Simulation summary

* hydroxylated α-Al2O3(0001), with 5.1 terminal OH and 5.1 bridging OH per nm², reaction O-H* + HfCl4 → O-HfCl3* + HCl (first ligand exchange), slab area 1.37 nm² per cell: transition-state theory on r2SCAN+rVV10 (remark: this method missed its lab check on barriers; a higher saddle may lie on the way; other bonds change too) log10 of the first-order rate constant in s⁻¹ for barrier crossing from the adsorbed state at 100 °C -6.1, log10 of the first-order rate constant in s⁻¹ for barrier crossing from the adsorbed state at 200 °C -2.2, log10 of the first-order rate constant in s⁻¹ for barrier crossing from the adsorbed state at 300 °C 0.3, log10 of the first-order rate constant in s⁻¹ for barrier crossing from the adsorbed state at 400 °C 2.0
* pristine Ru(0001), reaction Mo(NMe2)4 → Mo(NMe2)3* + NMe2* (Mo(NMe2)4 = tetrakis(dimethylamido)molybdenum), simulation cell cross-section 1.01 nm²: RPBE//r2SCAN+rVV10 (remark: r2SCAN+rVV10 missed its lab check on barriers; a structure isn't fully relaxed; crowded by its periodic images; the path was followed in a higher electronic state) activation barrier from the adsorbed state 0.38 eV, transition-state level, with the zero of energy at the separated reactants 0.41 eV
* amorphous In-Ga-Zn oxide (In:Ga:Zn = 2:1:2), In atom (bonded to 6 O; 2.70 Å from the defect) at an O vacancy (charge +2; the missing O was bonded to 3 In and 1 Zn; nearest metals In at 2.1 Å, Zn at 2.1 Å, In at 2.3 Å, In at 2.7 Å and In at 3.3 Å): HSE06 on r2SCAN geometries (remark: such values missed their lab check, which had only other elements; a learned potential made the glass) indium-115 quadrupolar coupling C_Q -271 MHz
* bixbyite diindium trioxide (Ia-3), indium vacancy, net charge -2, electron spin 1/2, host In site with 6 bonds to O averaging 2.19 Å, symmetry close to C1: r2SCAN on HSE06 geometries (remark: this charge is never the stable one) total indium spin population -0.03 electrons, total oxygen spin population 1.03 electrons
* HfO2 (Pca21), interstitial F, in the growth that favours it most, with chemical potentials relative to the elements of -2.81 eV for F: r2SCAN with HSE06 band edges (remark: a lower state may be missing; not checked against measurements) E_f(q = +1, EF = E_VBM) 1.01 eV, E_f(q = 0, EF = E_VBM) 2.75 eV, E_f(q = -1, EF = E_VBM) 4.18 eV, E_form (EF at midgap) 1.14 eV
* Ge dangling bond with three Ge back-bonds in the near-interface region of Ge(001) covered by GeO2, EF at VBM(Ge), relative to H2 molecules, site 1.4 Å into Ge from interface 2: HISS (remark: one site in one model; not checked against measurements) E_f from the H-passivated site, q = +1 0.98 eV, E_f from the H-passivated site, q = 0 0.69 eV, E_f from the H-passivated site, q = -1 1.04 eV
* Al4CoLa (Pmma), relaxed using the r2SCAN functional, b the shortest axis and a the longest: LAK + Boltzmann transport with a constant mean free path (remark: the same calculation in r2SCAN missed its lab check; a component's sign depends on the scattering that is assumed) ordinary low-field Hall coefficient RH for B ∥ a at 295 K (negative for electrons) -5.66 ×10⁻¹⁰ m³/C, normal Hall coefficient at 295 K (low field along b, negative for n-type conduction) 6.97 ×10⁻¹⁰ m³/C, ordinary Hall coefficient R0 in the low-field limit (T = 295 K, H ∥ c, negative for electrons) -3.08 ×10⁻¹⁰ m³/C, ordinary RH at 295 K (low-field limit, directional average, negative if electron-like) -0.592 ×10⁻¹⁰ m³/C
* bare Mo(110), Si atom (in ClH2Si; bonded to 2 H and Cl, and to 3 Mo of the surface) of the adsorbed product of the step SiH2Cl2 → SiH2Cl* + Cl*, coverage 0.89 per nm²: PBEsol ΔSCF on r2SCAN+rVV10 geometries (remark: its lab check passed, but had no case like this; the product may have lower forms) Si 2p3/2 core-level binding energy relative to EF (calibrated against one experimental peak) 100.41 eV
* gas-phase reaction e + AsH2(NCO) → NCO⁺ + AsH2 + 2e: ωB97M-V//ωB97X-D3(BJ) (remark: not checked against measurements) thermodynamic energy threshold E_thr at 0 K 14.81 eV
* an extra Cu atom in amorphous TiN, relaxed from the largest voids, mean over sites: PBEsol on r2SCAN geometries (remark: the same calculation in r2SCAN missed its lab check; a learned potential made the glass; the glass settled further at some sites; single hops understate the barrier to diffusion) lowest hopping barrier (single jump) 1.28 eV, transition-state solution energy for the easiest hop, relative to bulk copper 2.24 eV
* adsorbate-free TiN(100) paired with non-crystalline SiO2 bearing 4.1 OH per square nanometre, initial uptake of tetrakis(dimethylamido)molybdenum with no inhibitor, precursor partial pressure 10 Pa: transition-state theory on optB88-vdW//r2SCAN+rVV10 (no better than guessing on published processes) (remark: r2SCAN+rVV10 missed its lab check on sticking probabilities; first steps on ideal surfaces, not a film's selectivity; one patch of a glass that a learned potential made; the slab has a lower form; this approach missed its lab check on selectivity; uptake on SiO2 may be too high; uptake on TiN(100) may be too high) decades of uptake selectivity, TiN(100) over SiO2, at 150 °C 0.0, decades of uptake selectivity, TiN(100) over SiO2, at 250 °C 0.0, decades of uptake selectivity, TiN(100) over SiO2, at 350 °C 0.0
* In_Al defect near the interface between amorphous Al2O3 and the amorphous InGaZnO4 beneath it, site in the amorphous Al2O3 film, 5.1 Å off interface 1, CN = 5 (O): HISS (remark: one site in one model; shallow levels aren't counted) thermodynamically stable charge state for all Fermi levels in the gap of amorphous InGaZnO4 0.00 e
* Lu5Au2Te2 (Cmce), r2SCAN structure, axes b < c < a: HSE06 + Boltzmann transport with a constant mean free path (remark: not checked against measurements; without dispersion, so weakly bound layers or chains may lie too far apart) transverse orbital magnetoresistance Δρ/ρ at Bλ = 100 T nm (averaged over three axes) 3.7 %, transverse orbital magnetoresistance Δρ/ρ at Bλ = 1000 T nm (averaged over three axes) 94 %, orbital Δρ∥/ρ0 averaged over three axes at Bℓ = 100 T·nm 1.8 %, orbital Δρ∥/ρ0 averaged over three axes at Bℓ = 1000 T·nm 29 %
* Re + Pt system (two neutral atoms in free space), spin-polarized (unrestricted), lowest state found: scalar-relativistic Hartree-Fock (remark: unlike r2SCAN's) net number of unpaired electrons at 1.4 Å 3
* aqueous complexation reaction [Au(NH3)2(H2O)2]3+ + NH3 = [Au(NH3)3(H2O)]3+ + H2O: PBE0-D3(BJ)/SMD//B3LYP-D4 with 12 explicit outer waters (remark: the same calculation in ωB97M-V/SMD missed its lab check; the method's mean absolute error on like measurements is 2.2 log units; a structure keeps a stray imaginary mode) log10 of the association constant at 25 °C 13.2
* gaseous [CuI]2, name: copper monoiodide dimer: binary-encounter-Bethe (BEB) theory on Hartree-Fock orbitals with an ωB97M-V threshold (remark: not checked against measurements; Hartree-Fock's electronic state may differ from DFT's) electron-impact total ionization cross section (TICS) at 10 eV 0.349 Å², electron-impact total ionization cross section (TICS) at 12 eV 1.75 Å², electron-impact total ionization cross section (TICS) at 15 eV 4.10 Å², electron-impact total ionization cross section (TICS) at 20 eV 7.51 Å², electron-impact total ionization cross section (TICS) at 30 eV 11.6 Å², electron-impact total ionization cross section (TICS) at 50 eV 14.7 Å²
* O2* → 2 O* on EtCp-precovered Ir(111) (1.9 EtCp/nm²), cell cross-section 1.61 nm^2: rev-vdW-DF2 length of the breaking O-O bond at the TS 1.68 angstrom, imaginary frequency of the transition state (magnitude, rigid slab) 370 cm^-1, Bader charge on the adsorbate in the transition state (net) -0.97 e, ZPE correction to the forward barrier -0.03 eV
* polar orthorhombic (Pca21) Hf0.5Zr0.5O2 with Ce on 6.25% of the cation sites, (001) film at -3% biaxial strain, one quasi-random Hf15Zr15Ce2O64 cell, single domain, axis 1 the long one and 3 along the polarization as counted from fluorite: DFT-r2SCAN (remark: not checked against measurements; functionals disagree widely) piezoelectric modulus e33 -0.43 C/m2
* ferroelectric lithium metaniobate, sulfur-for-oxygen substitution: DD-RSH-CAM (remark: a further charge may be stable) most positive thermodynamically stable charge state 6 e, q_min (lowest stable charge state) 0.00 e
* rutile magnesium difluoride (P42/mnm), antimony-for-magnesium substitution: DD-RSH-CAM most positive thermodynamically stable charge state 3 e, q_min (lowest stable charge state) -5 e
* a-InGaZnO (In:Ga:Zn = 2:3:1), Zn atom (bonded to 5 O; 3.02 Å from the defect) at an O vacancy holding one H (charge +1; as H on metal; the missing O was bonded to 1 In, 2 Ga and 1 Zn; nearest metals Ga at 2.0 Å, Ga at 2.2 Å, Zn at 2.2 Å, In at 2.6 Å and Ga at 2.9 Å): DFT-r2SCAN (remark: such values missed their lab check; a learned potential made the glass; includes a lasting rearrangement of the glass) QCC C_Q for Zn-67 20.9 MHz, η (EFG) 0.33
* anatase (titanium(IV) oxide), iron-for-titanium substitution, charge +1, spin 3/2, about D2d symmetry, nucleus: O with 3 Ti at 1.93 to 1.98 Å, 3.87 Å from the atom with the most spin, mean of 8 alike: DD-PBE0 on HSE06 geometries (remark: a lower, rearranged state exists) isotropic ¹⁷O hyperfine constant A_iso -0.23 MHz, oxygen-17 anisotropic hyperfine constant b, defined by A∥ = a + 2b -0.32 MHz, quadrupolar coupling constant χ of oxygen-17 -1.16 MHz, Voronoi spin population of the atom 0.004 electrons
* amorphous SiO2 with 4.1 OH per nm², reaction [C4H9O3P]H* + RuO4 → [C4H9O3P]ORuO2(OH)* at a full inhibitor layer of butylphosphonic acid (bound by BuPO3H2 + OH* → PC4H10O3* + H2O; 3.4 per nm²), less one molecule per cell,, 1.45 nm² cell, gas at 10 Pa: transition-state theory on HSE06-D3(BJ)//r2SCAN+rVV10 (remark: not checked against measurements; its electronic state is in doubt; one patch of a glass that a learned potential made; the slab has a lower form; with estimated vibrations) Arrhenius Ea of the reaction from the adsorbed state at 250 °C 1.03 eV, log k (base 10, k in s⁻¹) for the surface reaction from the adsorbed state at 250 °C 2.1, log10 of the reverse rate constant in s⁻¹ at 250 °C -10.6, log10 of the reaction probability per impingement at T = 250 °C -7.8
* reaction CCHC* → CHC* + C* on Si-terminated HfSi(210) (axes b < c < a): harmonic transition-state theory on r2SCAN+rVV10//rev-vdW-DF2 (remark: the same calculation in rev-vdW-DF2 missed its lab check on barriers) log10 of the forward rate constant in s⁻¹ at 200 °C -8.4, log10 of the forward rate constant in s⁻¹ at 300 °C -4.6, log10 of the forward rate constant in s⁻¹ at 400 °C -1.9